YGa2Cu3O6 (space group C2/m) by DFT-r2SCAN -> ΔH_mix relative to YCuO2 (R-3m) and GaCuO2 (R-3m) 55.64 meV/atom